Simulation summary

When K₂HfGe₂O₇ (space group C2/c) is calculated with HSE06, the calculated least direct gap is 5.91 eV, the calculated band gap with spin-orbit coupling is 5.87 eV and the calculated least direct gap with spin-orbit coupling is 5.91 eV.
We ran r2SCAN on Tb6Co2Ga (space group Immm) and found that its mean Bader charge (Tb) is 0.92 e, its mean Bader charge (Co) is -1.76 e and its mean Bader charge (Ga) is -2.00 e.
When Cu2TiSb (space group P4/mmm) is calculated with r2SCAN, the mean Bader charge (Cu) is -0.33 e, the mean Bader charge (Ti) is 1.27 e and the mean Bader charge (Sb) is -0.61 e.
When Ba2Sr6IrPt (space group Fm-3m) is calculated with r2SCAN, the plasma frequency is 2.58 eV, the rms Fermi velocity is 3.71 ×10⁵ m/s and the resistivity times mean free path is 28.9 ×10⁻¹⁶ Ω m².
We ran r2SCAN on Pd3CuSb8 (space group R-3) and found that its formation energy is -0.23 eV per atom.
When Y₈PtZn₂ (space group C2/m) is calculated with r2SCAN, the mean Bader charge (Y) is 1.05 e, the mean Bader charge (Pt) is -3.32 e and the mean Bader charge (Zn) is -2.53 e.
We ran r2SCAN on RaSbO₂Cl (space group Cmcm) and found that its calculated least direct gap with spin-orbit coupling is 3.10 eV.
We ran r2SCAN on Li₆Au₅Cd (space group Immm) and found that its field gradient Vzz (Cd) is 1.66 ×10²¹ V/m² and its field gradient's asymmetry (Cd) is 0.85.
We ran r2SCAN on CaScCu2Ga2 (space group P-3m1) and found that its unscreened plasma energy of free electrons is 4.43 eV, its least unscreened plasma energy over polarisations is 3.70 eV, its lowest plasmon is 13.17 eV, its sunlight absorbed by an opaque piece is 47 %, its daylight through a 10 nm film is 29 % and its width of hyperbolic range is 0.02 eV.
As measured, Hg3Se2Cl2 (I213) has a density of 7.65 g/cm³ (cubic, X-ray density). When Hg3Se2Cl2 (space group I213) is calculated with r2SCAN+rVV10, the shear modulus is 6.0 GPa, the Young's modulus is 16.9 GPa, the Poisson ratio is 0.40, the density is 7.42 g/cm³, the hydrostatic bulk modulus is 27.8 GPa and the universal anisotropy index is 3.0.
When cubic LaAlO₃ is calculated with r2SCAN, the field gradient Vzz (La) is 0.00 ×10²¹ V/m², the field gradient Vzz (Al) is 0.00 ×10²¹ V/m², the field gradient Vzz (O) is 1.81 ×10²¹ V/m², the field gradient's asymmetry (O) is 0.00, the quadrupole coupling size (O) is 1.12 MHz and the highest NQR line (O) is 0.336 MHz.
We ran r2SCAN on Nb4Mo2Ge3C3 (space group C2/c) and found that its formation energy is -0.43 eV per atom.
We ran r2SCAN on TiNi₉Zn₂ (space group P4/mmm) and found that its magnetisation is 0.25 T and its spin polarisation at Fermi level is -61 %.
We ran r2SCAN on Nb₅Pd₄P₄ (space group I4/m) and found that its mean interband ε2 from 800 to 2500 nm is 41.
When YScPt₄Ga₂ (space group P6̄m2) is calculated with r2SCAN, the width of hyperbolic range is 0.00 eV and the mean interband ε2 from 800 to 2500 nm is 34.
We ran r2SCAN on Sc₃IrC₄ (space group Immm) and found that its unscreened plasma energy of free electrons is 3.70 eV, its least unscreened plasma energy over polarisations is 1.61 eV, its lowest plasmon is 14.19 eV, its sunlight absorbed by an opaque piece is 57 %, its daylight through a 10 nm film is 32 % and its width of hyperbolic range is 0.51 eV.
We ran r2SCAN on Ti₃AsN (space group Cmcm) and found that its reflectance (450 nm) is 48 %, its reflectance (550 nm) is 54 %, its reflectance (633 nm) is 56 % and its reflectance (650 nm) is 56 %.
As measured, Rb2PbCl6 (Fm-3m) has a formation enthalpy of -1293 kJ/mol (single crystal, 298 K). We ran r2SCAN+rVV10 on Rb2PbCl6 (space group Fm-3m) and found that its energy above hull is 0.0 meV/atom, its cohesive energy is 3.04 eV/atom, its density is 3.77 g/cm³ and its formation energy with spin-orbit coupling is -1.610 eV/atom.
When Ag₂CdCl₄ (space group I4̄2m) is calculated with HSE06, the calculated least direct gap is 3.23 eV and the calculated band gap with spin-orbit coupling is 3.18 eV.
When TlCu2Te2 (space group I4/mmm) is calculated with r2SCAN, the band centre from the Fermi level (filled shells, Te 5s) is -11.53 eV, the electrons per atom (filled shells, Te 5p) is 4.6 and the band centre from the Fermi level (filled shells, Te 5p) is -3.04 eV.
When CsCe₂S₆ (space group Amm2) is calculated with r2SCAN+rVV10, the mean Bader basin volume (Cs) is 37.0 Å³, the mean Bader basin volume (Ce) is 18.4 Å³ and the mean Bader basin volume (S) is 28.2 Å³.
When K₂AmTe₃O₁₂ (space group R3̄m) is calculated with r2SCAN shifted to the HSE06 gap, the onset of direct absorption at 1 per μm is 3.29 eV, the calculated onset above band gap is 0.06 eV, the onset of direct absorption at 10 per μm is 4.55 eV, the direct absorption at 589 nm is 0.00 per μm and the efficiency of an ideal solar cell 0.5 μm thick by direct absorption is 2.0 %.
We ran r2SCAN on Am3O4Br (space group Cmcm) and found that its other spins edge below the valence band top is 2.61 eV and its other spins edge above the conduction band bottom is 1.69 eV.
When Mg₃ZnSn₃ (space group Cmmm) is calculated with r2SCAN, the colour CIELAB (L*) is 86, the colour CIELAB (a*) is 4, the colour CIELAB (b*) is -1 and the colour CIELAB (C*) is 4.